Simulation summary

Crystal & Space group & Case & Functional & Remark & Result \\
\hline
clean InAs(111)B(2×2) slab & - & reaction GaCl3(g) → GaCl2* + Cl* (dissociative adsorption) at two atoms of one trimer (bare As and bare As), 1.92 nm² cell & RPBE//r²SCAN+rVV10 & not checked against measurements & adsorption energy before reaction, E(adsorbed) − E(separated) -0.07 eV; reaction energy from separated reactants to product 0.40 eV \\
cubic BAs & F-43m & As on B's site next to interstitial H, charge +1, C3v symmetry, local vibrational mode: the 2nd highest of 2, a bend or wag of H across its bond to As, 2-fold degenerate & RPBE at r²SCAN's lattice & the cell may be too small & ω$_{harm}$ (64-site cell, 1 k-point) 1098 cm⁻¹ \\